Calculated properties

At the DFT-PBEsol level, chalcopyrite CuBSe2 shows a density ρ of 5.807 g/cm^3, a ⟨dNN⟩ of 2.151 Å, a unit-cell parameter a of 5.248 Å, a c lattice constant of 9.647 Å and a ⟨d⟩ from the Se site to its 2 NNs of 2.082 Å.

At the DFT (r2SCAN) level, hexagonal SnNiHf in P6_3/mmc shows a density ρ of 11.32 g/cm^3, a ⟨dNN⟩ of 2.705 Å, a unit-cell parameter a of 4.442 Å, a c lattice constant of 6.107 Å and a ⟨d⟩ from the Hf site to its 14 NNs of 2.995 Å. In experiments on SnNiHf (AgAsMg type, F-43m), the density is 10.5 g/cm³ (powder, X-ray density).

According to DFT (r2SCAN), BeZn3Se4 in P3m1 has a density ρ of 5.058 g/cm^3, a ⟨dNN⟩ of 2.371 Å, a unit-cell parameter a of 3.911 Å, a c lattice constant of 12.91 Å and a ⟨d⟩ from the Se site to its 4 NNs of 2.405 Å.

At the DFT (r2SCAN) level, Zr2Nb2CN in P3m1 shows a density ρ of 7.177 g/cm^3, a ⟨dNN⟩ of 2.226 Å, a unit-cell parameter a of 3.199 Å, a c lattice constant of 10.29 Å and a ⟨d⟩ from the Zr site to its 3 NNs of 2.287 Å.

According to DFT (r2SCAN), tetragonal YSi2TaO8 in I-4m2 has a density ρ of 5.707 g/cm^3, a ⟨dNN⟩ of 1.715 Å, a unit-cell parameter a of 6.671 Å, a c lattice constant of 5.938 Å and a ⟨d⟩ from the Y site to its 8 NNs of 2.285 Å.

According to DFT (r2SCAN), tetragonal Ni4Ti in I4/m has a density ρ of 8.315 g/cm^3, a ⟨dNN⟩ of 2.453 Å, a unit-cell parameter a of 5.639 Å, a c lattice constant of 3.550 Å and a ⟨d⟩ from the Ti site to its 12 NNs of 2.533 Å.

According to DFT (r2SCAN), ZnInAlS4 in I-4 has a density ρ of 3.555 g/cm^3, a ⟨dNN⟩ of 2.309 Å, a unit-cell parameter a of 5.320 Å, a c lattice constant of 11.07 Å and a ⟨d⟩ from the In site to its 4 NNs of 2.472 Å.

According to DFT (r2SCAN), tetragonal TlNiSc2 in P4/mmm has a density ρ of 7.626 g/cm^3, a ⟨dNN⟩ of 2.848 Å, a unit-cell parameter a of 3.261 Å, a c lattice constant of 7.229 Å and a ⟨d⟩ from the Tl site to its 12 NNs of 3.167 Å.

At the DFT (r2SCAN) level, tetragonal Al5TiY4 in P4/mmm shows a density ρ of 4.079 g/cm^3, a ⟨dNN⟩ of 2.994 Å, a unit-cell parameter a of 3.499 Å, a c lattice constant of 17.90 Å and a ⟨d⟩ from the Ti site to its 8 NNs of 2.815 Å.

At the hybrid DFT (HSE06) level, rhombohedral PbSrNa2Br6 in R3 shows a density ρ of 3.976 g/cm^3, a ⟨dNN⟩ of 2.974 Å, a unit-cell parameter a of 7.615 Å, a c lattice constant of 20.46 Å and a ⟨d⟩ from the Pb site to its 6 NNs of 3.050 Å.

According to DFT (r2SCAN), rhombohedral Pb8Si7C in R3m has a density ρ of 6.808 g/cm^3, a ⟨dNN⟩ of 2.545 Å, a unit-cell parameter a of 4.274 Å, a c lattice constant of 86.33 Å and a mean radius of the first coordination shell around the lead site of 2.718 Å.

At the hybrid DFT (HSE06) level, rhombohedral Ga2SrP2 in R-3m shows a density ρ of 4.273 g/cm^3, a ⟨dNN⟩ of 2.573 Å, a unit-cell parameter a of 3.920 Å, a c lattice constant of 25.32 Å and a ⟨d⟩ from the Ga site to its 4 NNs of 2.455 Å.

According to DFT-PBEsol, TaTi2N3 in Amm2 has a density ρ of 8.887 g/cm^3, a ⟨dNN⟩ of 2.155 Å, a unit-cell parameter a of 2.747 Å, a b lattice parameter of 2.888 Å, a c lattice constant of 15.01 Å and a ⟨d⟩ from the Ti site to its 6 NNs of 2.155 Å.

According to DFT (r2SCAN), trigonal W5Ti in P-3m1 has a density ρ of 16.95 g/cm^3, a ⟨dNN⟩ of 2.731 Å, a unit-cell parameter a of 4.471 Å, a c lattice constant of 5.473 Å and a ⟨d⟩ from the Ti site to its 8 NNs of 2.740 Å.

According to DFT (r2SCAN), D022 Pt3Ta in I4/mmm has a density ρ of 20.41 g/cm^3, a ⟨dNN⟩ of 2.785 Å, a unit-cell parameter a of 3.939 Å, a c lattice constant of 8.037 Å and a ⟨d⟩ from the Pt site to its 12 NNs of 2.804 Å.

At the DFT (r2SCAN) level, orthorhombic NbGe2 in Fddd shows a density ρ of 8.081 g/cm^3, a ⟨dNN⟩ of 2.623 Å, a unit-cell parameter a of 4.989 Å, a b lattice parameter of 8.845 Å, a c lattice constant of 8.872 Å and a ⟨d⟩ from the Nb site to its 14 NNs of 2.978 Å. When NbGe2 (CrSi2 type, P6222) is measured, the density is 8.295 g/cm³ (X-ray density).

At the DFT (r2SCAN) level, trigonal PtRh2Cu3 in P3m1 shows a density ρ of 12.51 g/cm^3, a ⟨dNN⟩ of 2.575 Å, a unit-cell parameter a of 2.670 Å, a c lattice constant of 12.72 Å and a ⟨d⟩ from the Cu site to its 12 NNs of 2.623 Å.

At the DFT (r2SCAN) level, YVO4 in I41/amd shows a density ρ of 4.239 g/cm^3, a ⟨dNN⟩ of 1.806 Å, a unit-cell parameter a of 7.129 Å, a c lattice constant of 6.285 Å and an average distance from Y to its 8 nearest neighbors of 2.369 Å. Experiment gives it a density of 4.25 g/cm³ (zircon type, synthetic) and a = 7.14 Å (H0_3 type).

According to DFT-PBEsol, trigonal WHf3Ti2C3 in P3m1 has a density ρ of 10.99 g/cm^3, a ⟨dNN⟩ of 2.173 Å, a unit-cell parameter a of 3.137 Å, a c lattice constant of 15.09 Å and a ⟨d⟩ from the Hf site to its 3 NNs of 2.234 Å.

At the DFT (r2SCAN) level, VTaC in P21/m shows a density ρ of 10.86 g/cm^3, a ⟨dNN⟩ of 2.087 Å, a unit-cell parameter a of 4.775 Å, a b lattice parameter of 3.011 Å, a c lattice constant of 5.188 Å and a conventional unit cell angle β of 91.08 °.

At the DFT (r2SCAN) level, cubic PbPd2Mn in Fm-3m ((001)-plane biaxial strain: +1.2%) shows a density ρ of 11.40 g/cm^3, a ⟨dNN⟩ of 2.823 Å, a shortest Pd–X distance (X in the first shell) of 2.823 Å, a longest center-to-vertex distance in the Pd coordination polyhedron of 2.823 Å and an out-of-plane strain normal to (001) of -2.151 %.

At the DFT (r2SCAN) level, orthorhombic AlGa3BSb5 in Imm2 shows a density ρ of 5.316 g/cm^3, a ⟨dNN⟩ of 2.570 Å, a unit-cell parameter a of 4.202 Å, a b lattice parameter of 4.213 Å, a c lattice constant of 30.19 Å and a ⟨d⟩ from the Sb site to its 4 NNs of 2.592 Å.

At the DFT (r2SCAN) level, tetragonal GaZnY2 in P4/mmm shows a density ρ of 5.734 g/cm^3, a ⟨dNN⟩ of 3.085 Å, a unit-cell parameter a of 3.564 Å, a c lattice constant of 7.135 Å and a ⟨d⟩ from the Zn site to its 8 NNs of 3.082 Å.

According to hybrid DFT (HSE06), BaPbTi2O6 in Pmm2 has a density ρ of 6.805 g/cm^3, a ⟨dNN⟩ of 2.013 Å, a unit-cell parameter a of 3.899 Å, a b lattice parameter of 7.790 Å, a c lattice constant of 4.309 Å and a ⟨d⟩ from the Ba site to its 8 NNs of 2.768 Å.